Computed values

| Crystal | System | Theory | Remark | C_Q(¹¹⁵In) [MHz] |
|---|---|---|---|---|
| amorphous InGaZnO4 of low density (5.53 g/cm³) | In atom (bonded to 6 O; 3.60 Å from the defect) at an O vacancy holding two H (charge +2; as one H on metal and a hydroxyl; the missing O was bonded to 2 In and 1 Zn; nearest metals In at 2.1 Å, In at 2.1 Å, Zn at 2.6 Å, Zn at 3.6 Å and Zn at 3.6 Å) | HSE06 on r2SCAN geometries | such values missed their lab check, which had only other elements; a learned potential made the glass | -171 |